Simulation summary

trigonal Cu3Ir4Ge2 (space group P-3m1, No. 164), fixed Cu3Co4Ge2 cell
functional: PBEsol
remark: without LO-TO splitting
highest Γ-point phonon frequency: 333 1/cm

orthorhombic Ru2B (space group Pnnm, No. 58)
functional: PET-MAD-S 1.6 (machine-learned potential)
maximum phonon frequency at Γ (simulation cell): 653.3 1/cm

wurtzite-stannite MgCu2SiS4
functional: PBEsol
remark: without LO-TO splitting
highest Γ-point phonon frequency: 511 1/cm

Au4Ga3 (space group I4/mmm)
functional: PET-OMat-S (machine-learned potential)
lowest optical-branch frequency at the BZ center (negative for an imaginary mode): 13.54 1/cm

orthorhombic AgZn2Al (space group Pmmn, No. 59)
functional: r²SCAN
D_calc: 7.174 g/cm3
average distance from each atom to its closest neighbor: 2.690 angstrom
a-axis lattice constant: 4.811 angstrom
unit-cell edge length b: 5.410 angstrom
c lattice constant: 4.724 angstrom
average Ag-site bond length (10 nearest neighbors): 2.779 angstrom

Zn2SiO4 (space group I-42m)
functional: mBEEF
ΔEf: -2.26 eV/atom
expt.: Zn2SiO4 (willemite, R-3): formation enthalpy = -1636.5 kJ/mol, or -2.423 eV/atom (298 K)

tetragonal Y3RuZn2 (space group P4/mmm, No. 123)
functional: HISS
D(E) averaged from about 0.2 eV below to about 0.2 eV above EF: 0.557 states/eV per atom
Hill-averaged shear modulus GH: 45.14 GPa
aggregate Young's modulus Y (VRH): 113.0 GPa
elastic constant C11: 150.8 GPa
elastic constant C12: 42.26 GPa
elastic constant C13: 54.33 GPa

orthorhombic Al4NP2As (space group Pmm2, No. 25)
functional: PBEsol
remark: doubtful
static k value: 12.9

tetragonal VCuAs (space group P4/nmm, No. 129)
functional: WC
D(E) averaged from about 0.4 eV below to about 0.4 eV above EF: 0.590 states/eV per atom

monoclinic La6Sb2AsTe3 (space group C2/m, No. 12)
functional: N12
ΔEf: -1.42 eV/atom

rhombohedral InSiP (space group R3m, No. 160)
functional: PET-MAD-S 1.6 (machine-learned potential)
elastic constant C44: 31.68 GPa
polycrystalline Poisson's ratio ν (Hill average): 0.276
Vickers hardness HV from an empirical formula: 5.606 GPa
longitudinal sound velocity vl (polycrystalline): 5.435 km/s
polycrystalline transverse sound velocity: 3.026 km/s
Debye temperature from elastic constants: 349.1 K

tetragonal B5N4As (space group I-4m2, No. 119)
functional: SevenNet-l3i5 (machine-learned potential)
remark: doubtful: it relaxed to a cell whose proportions differ from the given one's by over 8%
ΔEf: -0.75 eV/atom

rhombohedral Cr3Co4Zn (space group R-3m, No. 166)
functional: r²SCAN
net spin moment: 1.02 μ_B/atom

AuAlSeS (space group P2)
functional: LAK
remark: doubtful: it includes the strain energy of another functional's geometry
ΔEf: -0.70 eV/atom

monoclinic BaMnSO (space group P21/m, No. 11), -1% equibiaxial strain in (010)
functional: HSE06
net spin moment: 0.00 μ_B/atom

cubic ordered CdSe0.75S0.25 (space group P-43m, No. 215)
functional: Stillinger-Weber (force field)
V/N: 26.9 Å^3/atom

PbCdSn2Te4 (space group P2/m), -1.6% uniaxial strain along [001]
functional: PET-OMat-S (machine-learned potential)
V/N: 32.4 Å^3/atom

SrCaMgSe3 (space group C2/c)
functional: PET-OMat-S (machine-learned potential)
ΔEf: -1.72 eV/atom

tetragonal NbCoRuSi2 (space group I-4m2, No. 119)
functional: HSE12
V/N: 13.5 Å^3/atom

LiZn2InO4 (space group I-42m)
functional: HSE06
computed band-gap energy: 2.72 eV

orthorhombic Ta3TiSi8 (space group C222, No. 21)
functional: PBEsol
ΔEf: -0.59 eV/atom

tetragonal CaLa2Ga3 (space group P4/mmm, No. 123), -2.4% [001] uniaxial strain
functional: r²SCAN
a-axis lattice constant: 3.745 angstrom
c lattice constant: 11.06 angstrom
D_calc: 5.639 g/cm3
average distance from each atom to its closest neighbor: 3.207 angstrom
d_min(Ca–first shell): 3.150 angstrom
maximum first-shell bond length around calcium: 3.150 angstrom

SnGeS4 (space group I-4), +4.5% biaxial strain in the (100) plane
functional: sX-LDA
V/N: 25.8 Å^3/atom

orthorhombic HfAgNiCu (space group Pmmm, No. 47), fixed HfRhNiCu cell
functional: LDA (VWN)
D(E) averaged from about 0.2 eV below to about 0.2 eV above EF: 1.173 states/eV per atom
avg. Fermi velocity vF: 2.661 10⁵ m/s
largest atomic spin magnetic moment: 0.000 Bohr magnetons

triclinic ordered InAl0.5Ga0.5BN3 (space group P1, No. 1)
functional: PBEsol
bulk modulus K: 164 GPa

tetragonal scheelite bismuth vanadium tetraoxide, -1.5% equibiaxial strain in (110)
functional: r²SCAN
computed band-gap energy: 2.33 eV

orthorhombic MgAgAsO4 (space group Cmcm, No. 63)
functional: HSE06
computed minimum vertical band gap: 3.728 eV

monoclinic Lu2Si2Se7 (space group C2/m, No. 12)
functional: MACE-MPA-0 (machine-learned potential)
bulk modulus K: 46 GPa

NaCdIrH6 (space group F-43m), at 7.5 GPa
functional: PET-OMat-S (machine-learned potential)
remark: without LO-TO splitting
highest Γ-point phonon frequency: 2194 1/cm

trigonal ordered In0.5Al1.5NAs (space group P3m1, No. 156), -1% equibiaxial strain in (11-20)
functional: HSE06
D(E) averaged from about 0.2 eV below to about 0.2 eV above EF: 0.042 states/eV per atom

InGa2AlP4 (space group I-4)
functional: HSE06
computed band-gap energy: 2.33 eV

MgCdZn2Te3S (space group Cm)
functional: PBEsol+D3(BJ)
remark: doubtful: it includes the strain energy of another functional's geometry
ΔEf: -0.50 eV/atom